DFT results

- tetragonal FePt3 (space group P4/mmm): PBEsol (remark: not the ground state; doubtful) E_MAE (easy axis > 0) 0.828 meV per atom, K_u 9.348 MJ/m³; vs lab value: FePt3 (chemically disordered, Fm-3m): magnetic anisotropy constant = 0.006 MJ/m³ (film, uniaxial Ku, disordered by ion irradiation)
- FePt2Ga (space group P4/mmm): PBEsol (remark: doubtful) E_MAE (easy axis > 0) 0.174 meV per atom, K_u 2.001 MJ/m³
- FePtNiCu (space group I-4m2), on the lattice of FePtPdCu: PBEsol (remark: doubtful) E_MAE (easy axis > 0) 0.050 meV per atom
- tetragonal NbFeBC (space group P4/nmm): GAM (remark: doubtful) E_MAE (easy axis > 0) 0.077 meV per atom, K_u 1.271 MJ/m³, μ_orb of the most magnetic element 0.044 Bohr magnetons
- orthorhombic MnRhNiGa (space group Pmmm): LDA E_MAE (easy axis > 0) -0.113 meV per atom, K_u -1.474 MJ/m³, μ_orb of the most magnetic element 0.020 Bohr magnetons, VRH Poisson's ratio 0.330, longitudinal sound speed in the polycrystalline material 5.757 km s⁻¹, speed of sound (shear waves, polycrystal) 2.900 km s⁻¹
- hexagonal MnCoGe (space group P63/mmc): PBEsol (remark: doubtful) E_MAE (easy axis > 0) -0.023 meV per atom
- CoPt5 (space group P4/mmm): BEEF-vdW (remark: doubtful) E_MAE (easy axis > 0) 0.015 meV per atom, K_u 0.154 MJ/m³, μ_orb of the most magnetic element 0.067 Bohr magnetons
- CoPt (space group P-3m1), +1% biaxial strain in the (0001) plane, other dimensions held: PBEsol (remark: doubtful) E_MAE (easy axis > 0) 0.018 meV per atom, K_u 0.212 MJ/m³; vs lab value: unstrained CoPt (phase not stated): magnetic anisotropy constant = 4.9 MJ/m³ (K1)